Calculated properties

ordered Sb₂Se₀.₅Te₂.₅ (Cm) by DFT (PBE) (remark: doubtful: the gap is so narrow that the bands may be inverted) -> hole mass (harmonic mean over directions) 0.251 m_e